crystal	system	theory	remark	result
one Cd atom on a free-standing octahedral (1T) HfSe2 monolayer missing one Se atom from its upper face	TS for passing through the sheet	r²SCAN+rVV10	-	atom height above the monolayer mid-plane -1.62 Å; Cd Bader charge 0.05 e; shortest Cd-Se distance 2.51 Å; shortest Cd-Hf distance 2.86 Å; ΔE_def(sheet) 2.28 eV
In2O3 with an amorphous structure	In atom (bonded to 6 O; 2.72 Å from the defect) at interstitial H (charge +1; as a hydroxyl; nearest metals In at 2.5 Å, In at 2.6 Å, In at 2.7 Å, In at 2.8 Å and In at 3.0 Å)	LAK on r²SCAN geometries	such values missed their lab check, which had only other elements; a learned potential made the glass	QCC C_Q for In-115 -172 MHz